hydroxylated (0001) surface of wurtzite ZnO with 5.6 bridging OH groups per nm², gain peak (mostly the O-H stretch of hydrogen-bonded OH bonded to Hf and Zn) in the infrared difference spectrum (after less before, reacting groups only, field normal to the surface, 20 cm-1 line width) of the step O-H* + HfCl4 → O-HfCl3* + HCl, computational cell 1.1 nm² in area | r2SCAN+rVV10 (remark: such values missed their lab check in r2SCAN+rVV10; the slab has an unscreened polarization field; the product may have lower forms) | harmonic frequency ω 1991 cm^-1
hydroxylated α-cristobalite SiO2(101) (single silanols, 4.9 OH/nm²), band of the C-H stretch of CH3 bonded to N (the higher in wavenumber of 2 such; one mode per cell) at the reacting site after the step Zr-O-H* + Hf(NMe2)4 → Zr-O-Hf(NMe2)3* + HNMe2 (earlier: ZrCl4 binds at O-H and loses Cl as HCl, then H2O replaces the grafted group's Cl with OH, releasing HCl (three times)), computational cell 1.6 nm² in area | r2SCAN+rVV10 (remark: such values missed their lab check in r2SCAN+rVV10; the product may have lower forms) | harmonic frequency ω 3010 cm^-1 | anharmonic wavenumber ν̃_anh (Morse approximation) 2881 cm^-1 | ω_harm (D in place of H) 2219 cm^-1
amorphous InGaZnO4 with 6.9 OH per nm², loss peak (mostly the bend of OH bonded to In and Zr) in the infrared difference spectrum (after less before, reacting groups only, field normal to the surface, 20 cm-1 line width) of the step O-ZrCl3* + H2O → O-ZrCl2(OH)* + HCl (earlier: ZrCl4 binds at O-H and loses Cl as HCl), 1.2 nm² cell | r2SCAN+rVV10 (remark: such values missed their lab check in r2SCAN+rVV10; one small patch, and a learned potential made the glass; other bonds also changed, which the equation doesn't show; the product may have lower forms) | harmonic frequency ω 1219 cm^-1
molybdenite (molybdenum disulfide) [P63/mmc, no. 194], N_S–Ti_Mo, 2H polytype, at the measured lattice, charge -1, Cs symmetry, local vibrational mode: the 3rd highest of 5 | RPBE | harmonic frequency ω 511 cm^-1
Ru(0001) covered by a quarter monolayer of hcp-hollow O in a (2×2) structure, band of the Ru-C stretch of CH3 bonded to Ru (one mode per cell) at the reacting site after the step InMe3 → InMe2* + Me*, computational cell 1.0 nm² in area | rev-vdW-DF2 (remark: such values missed their lab check in r2SCAN+rVV10; the product may have lower forms) | harmonic frequency ω 454 cm^-1
hydroxylated hexagonal La2O3(0001) surface with 10.0 OH/nm², band of the antisymmetric La-O stretch of OH bonded to three La (mixed with the bend of OH bonded to three La; 4 modes per cell), computational cell 1.2 nm² in area | PBEsol (remark: such values missed their lab check in r2SCAN+rVV10; one of several forms of this termination; less sure, as it couples to atoms that were held) | intensity-weighted average harmonic wavenumber 382 cm^-1
cubic BAs [F-43m], Be on B's site next to interstitial H, charge 0, Cs symmetry, local vibrational mode: the 3rd highest of 5 | RPBE at r2SCAN's lattice (remark: may lie within the host's longitudinal optical band) | harmonic frequency calculated in the 64-atom host supercell with one k-point 748 cm^-1
disilicon dinitride oxide [Cmc21, no. 36], B_Si–P_Si, charge 0, C1 symmetry, local vibrational mode: the highest of 2, mainly a stretch of O-P | PBEsol at r2SCAN's lattice (remark: its lab check passed, but had no case like this; may lie within the host's longitudinal optical band) | harmonic frequency ω 1203 cm^-1